Computed values

| Compound | Space group | Case | Method | Remark | Electron effective mass m* [m_0] |
|---|---|---|---|---|---|
| monoclinic B3GaN4 | C2/m | - | rev-vdW-DF2 | - | 0.71 |
| triclinic LiNaS4Y2 | P1 | ordered P1 structure | DFT (r2SCAN) | - | 0.48 |
| tetragonal C5GeSi4 | I-4m2 | under uniaxial strain of +2.4% in the [110] direction | DFT (LDA) | doubtful | 0.29 |
| trigonal CuS2Sc | P3m1 | - | DFT (PBEsol) | - | 0.75 |
| wurtzite aluminum nitride | - | -2.4% strain along the [11-20] axis, no transverse cell relaxation | PBE+D3(BJ) | - | 0.37 |
| monoclinic O5WZr | Pm | +1% biaxial strain parallel to (001) | DFT (r2SCAN) | doubtful | 0.76 |
| orthorhombic HfO4Sn | Pnc2 | - | DFT (r2SCAN) | - | 0.45 |
| monoclinic CdMgO4Zn2 | Pm | - | DFT (PBEsol) | - | 0.16 |